1. C14H24Sn2 (C2/m, #12): HSE06+D3 mean distance from the Sn site to its 4 nearest neighbours 2.127 Å
2. InSnS3 (C2/m): r2SCAN+D3(BJ) mean distance from the Sn site to its 4 nearest neighbours 2.412 Å
3. Sn7Si5 (Pm): r2SCAN mean distance from the Sn site to its 4 nearest neighbours 2.733 Å
4. SnSe2 (C2/c): r2SCAN mean distance from the Sn site to its 4 nearest neighbours 2.551 Å
5. Mg4Sn4TeSSe6 (Cm, #8): PBEsol mean distance from the Sn site to its 4 nearest neighbours 2.943 Å
6. C4N4O4Sn (P21/c, #14): r2SCAN+D3(BJ) mean distance from the Sn site to its 4 nearest neighbours 1.989 Å
7. Sr2SnO4 (P21/c): HSE06 mean distance from the Sn site to its 4 nearest neighbours 1.956 Å
8. SnAsS3 (C2/m, #12): r2SCAN+rVV10 mean distance from the Sn site to its 4 nearest neighbours 2.409 Å
9. SnS2 (P21/c): r2SCAN+rVV10 mean distance from the Sn site to its 4 nearest neighbours 2.412 Å
10. CaPdSn (P21/c, #14): PBEsol mean distance from the Sn site to its 4 nearest neighbours 2.725 Å